{"compound": "Zr6CdAg", "space_group": "Pm-3", "method": "GGA-PBEsol", "E_form [eV/atom]": -0.1}
{"compound": "Cd4Zn2Se2Te3S", "space_group": "P1", "system": "+1% biaxial strain in the (100) plane", "method": "MACE-MPA-0 (machine-learned potential)", "remark": "without LO-TO splitting", "highest Γ-point phonon frequency [cm^-1]": 248}
{"compound": "InGa4As2Sb3", "space_group": "Imm2", "system": "-1% biaxial strain in the (001) plane", "method": "r²SCAN", "remark": "without LO-TO splitting", "highest Γ-point phonon frequency [cm^-1]": 253}
{"compound": "Cu2Si", "space_group": "R-3m", "method": "GGA-PBEsol", "basal-plane ρλ [10⁻¹⁶ Ω m²]": 8.777, "bulk resistivity × MFP, c direction [10⁻¹⁶ Ω m²]": 10.83, "Poisson's ratio from the Hill-averaged bulk and shear moduli": 0.404, "longitudinal wave speed cL in a polycrystal [km s⁻¹]": 5.190, "polycrystalline transverse sound velocity [km s⁻¹]": 2.086, "elastic Debye temperature θD [K]": 301.1}
{"compound": "MgPbSn2Te4", "space_group": "P2/m", "method": "r²SCAN0", "theoretical minimum direct band gap [eV]": 1.328}
{"compound": "AuCuGa2Se4", "space_group": "I-4", "method": "HSE", "effective mass of electrons [mₑ]": 0.08}
{"compound": "Sc2TiGaO", "space_group": "P4/mmm", "method": "HSE", "remark": "without LO-TO splitting", "highest Γ-point phonon frequency [cm^-1]": 607}
{"compound": "Cd2Hg3Te5", "space_group": "R3m", "method": "PBE0+SOC", "mean atomic volume [Å^3/atom]": 35}
{"compound": "HfRh2Zn", "space_group": "Fm-3m", "method": "LDA", "DOS within ~0.2 eV of EF [states/eV per atom]": 0.220, "mean Fermi speed [10⁵ m/s]": 4.623}
{"compound": "Ta4Au", "space_group": "I4/m", "system": "-1% biaxial strain in the (110) plane", "method": "HSE", "theoretical electronic band gap [eV]": 0.0}
{"compound": "PbGe4C", "space_group": "P3m1", "system": "on the lattice of SnGe4C", "method": "HSE", "DOS within ~0.2 eV of EF [states/eV per atom]": 0.142}
{"compound": "K2LiNbO4", "space_group": "I-4", "method": "MVS", "remark": "doubtful", "hole effective mass (harmonic mean over directions) [mₑ]": 5.500}
{"compound": "rock-salt MgSe", "space_group": "Fm-3m", "system": "-1% uniaxial strain along [111]", "method": "PET-OMat-S (machine-learned potential)", "remark": "without LO-TO splitting", "highest Γ-point phonon frequency [cm^-1]": 181}
{"compound": "TiV2MoS6", "space_group": "R3", "method": "AM05", "DOS within ~0.2 eV of EF [states/eV per atom]": 0.710}
{"compound": "CdHgSe2", "space_group": "Cm", "method": "r²SCAN", "remark": "without LO-TO splitting", "highest Γ-point phonon frequency [cm^-1]": 181}
{"compound": "AgSbF4", "space_group": "P4/mmm", "method": "TPSSh", "theoretical minimum direct band gap [eV]": 2.991}